Simulation summary

Ta₅W (space group P-3m1) (at p = 8 GPa) was studied in SevenNet-l3i5 (machine-learned potential) (remark: without LO-TO splitting), where its maximum zone-center phonon frequency (no LO-TO splitting) equals 190 cm⁻¹.

TiNi₂ (space group Fd-3m) was studied in HSE06 (remark: without LO-TO splitting), where its maximum zone-center phonon frequency (no LO-TO splitting) equals 418 cm⁻¹.

Within EAM (force field), WMoPtAl (space group F-43m) (remark: without LO-TO splitting) is found to have a maximum zone-center phonon frequency (no LO-TO splitting) of 260 cm⁻¹.

Within PBEsol, Sc₂InSb (space group R-3m) (remark: without LO-TO splitting) is found to have a maximum zone-center phonon frequency (no LO-TO splitting) of 234 cm⁻¹.

Within PET-MAD-S 1.6+D3(BJ) (machine-learned potential), LaFBr2 (space group P63/mmc) (-0.75% uniaxial strain along [11-20]) (remark: without LO-TO splitting) is found to have a maximum zone-center phonon frequency (no LO-TO splitting) of 308 cm⁻¹.

Within HSE06, L12 VPd₃ (remark: not the ground state; doubtful; without LO-TO splitting) is found to have a maximum zone-center phonon frequency (no LO-TO splitting) of 205 cm⁻¹.

LaAg₂Al₂ (space group I4/mmm) (ε_biax = +1.5% in the (110) plane, all other strains zero) was studied in PBEsol (remark: without LO-TO splitting), where its maximum zone-center phonon frequency (no LO-TO splitting) equals 320 cm⁻¹.

KNaCu2Se2 (space group P-3m1) (-2% biaxial strain in the (0001) plane) was studied in r²SCAN (remark: without LO-TO splitting), where its maximum zone-center phonon frequency (no LO-TO splitting) equals 229 cm⁻¹.

Within r²SCAN, Na2HgSnS3Te (space group Cm) (on the lattice of Ag2HgSnS3Te) (remark: without LO-TO splitting) is found to have a maximum zone-center phonon frequency (no LO-TO splitting) of 366 cm⁻¹.

Within PET-OMAD-S (machine-learned potential), In₅N₂As₂Sb (space group R3m) (remark: without LO-TO splitting) is found to have a maximum zone-center phonon frequency (no LO-TO splitting) of 511 cm⁻¹.

Within PBEsol, CoSbS (space group Pmn2₁) (lattice fixed to that of CoAsS) (remark: without LO-TO splitting) is found to have a maximum zone-center phonon frequency (no LO-TO splitting) of 473 cm⁻¹.

Within PBEsol, HfAgPtZn (space group I-4m2) (remark: without LO-TO splitting) is found to have a maximum zone-center phonon frequency (no LO-TO splitting) of 155 cm⁻¹.

Within r²SCAN, Cd₂HgSeTe₂ (space group Cm) (+2.25% [001]/[010] shear strain) (remark: without LO-TO splitting) is found to have a maximum zone-center phonon frequency (no LO-TO splitting) of 173 cm⁻¹.

K2TeCl4I2 (space group I4/mmm) (at 4.5 GPa) was studied in r²SCAN (remark: without LO-TO splitting), where its maximum zone-center phonon frequency (no LO-TO splitting) equals 310 cm⁻¹.

Within PBEsol, Ba₂AuAs (space group Fm-3m) (remark: without LO-TO splitting) is found to have a maximum zone-center phonon frequency (no LO-TO splitting) of 106 cm⁻¹.

MgZn₄Te₂Se₃ (space group Cm) was studied in r²SCAN (remark: without LO-TO splitting), where its maximum zone-center phonon frequency (no LO-TO splitting) equals 298 cm⁻¹.

Ba₂Ga₃Si (space group P6/mmm) was studied in PET-OMat-S (machine-learned potential) (remark: without LO-TO splitting), where its maximum zone-center phonon frequency (no LO-TO splitting) equals 286 cm⁻¹.

Within HSE06, LiLaO₂ (space group R-3m) (remark: without LO-TO splitting) is found to have a maximum zone-center phonon frequency (no LO-TO splitting) of 789 cm⁻¹.

Within PET-OMat-S (machine-learned potential), SbBP₂ (space group P3m1) (remark: without LO-TO splitting) is found to have a maximum zone-center phonon frequency (no LO-TO splitting) of 638 cm⁻¹.

Within r²SCAN, beta-cristobalite AlPO₄ (remark: without LO-TO splitting) is found to have a maximum zone-center phonon frequency (no LO-TO splitting) of 1196 cm⁻¹.

Within LDA, GeSbS₃ (space group R-3) (lattice fixed to that of GeSbSe₃) (remark: without LO-TO splitting) is found to have a maximum zone-center phonon frequency (no LO-TO splitting) of 363 cm⁻¹.

Within r²SCAN, Zr₂TaNbO₈F₂ (space group P2) (+1.5% (001) biaxial strain) (remark: without LO-TO splitting) is found to have a maximum zone-center phonon frequency (no LO-TO splitting) of 908 cm⁻¹.

Within PBEsol, La₆N₄SeS (space group C2/m) (remark: without LO-TO splitting) is found to have a maximum zone-center phonon frequency (no LO-TO splitting) of 370 cm⁻¹.

Within PBEsol, TiRhPtAl (space group I-4m2) (on the lattice of TiCoPtAl) (remark: without LO-TO splitting) is found to have a maximum zone-center phonon frequency (no LO-TO splitting) of 373 cm⁻¹.

Bi₃S₃O₂ (space group I4/mmm) (+2.4% (001) biaxial strain) was studied in HSE06+D3(BJ) (remark: without LO-TO splitting), where its maximum zone-center phonon frequency (no LO-TO splitting) equals 553 cm⁻¹.

Within PBEsol, Be₂CuInS₄ (space group I-42m) (remark: without LO-TO splitting) is found to have a maximum zone-center phonon frequency (no LO-TO splitting) of 549 cm⁻¹.

TiGe₂ (space group P6₂22) was studied in r²SCAN (remark: without LO-TO splitting), where its maximum zone-center phonon frequency (no LO-TO splitting) equals 276 cm⁻¹.

CsK4CuO2S (space group P4/mmm) (on the lattice of RbK4CuO2S) was studied in MACE-MPA-0 (machine-learned potential) (remark: without LO-TO splitting), where its maximum zone-center phonon frequency (no LO-TO splitting) equals 658 cm⁻¹.

Within r2SCAN+D3(BJ), SiTe₂ (space group Ibam) (remark: without LO-TO splitting) is found to have a maximum zone-center phonon frequency (no LO-TO splitting) of 413 cm⁻¹.

AuAlSe₂ (space group P4₂/m) was studied in PET-OMAD-S (machine-learned potential) (remark: without LO-TO splitting), where its maximum zone-center phonon frequency (no LO-TO splitting) equals 411 cm⁻¹.

Within PBEsol, Sc₃Ga₄Si₂ (space group P-62m) (remark: without LO-TO splitting) is found to have a maximum zone-center phonon frequency (no LO-TO splitting) of 320 cm⁻¹.

Within PBEsol, ScAlN2 (space group P4/mmm) (at 1.5 GPa) (remark: without LO-TO splitting) is found to have a maximum zone-center phonon frequency (no LO-TO splitting) of 637 cm⁻¹.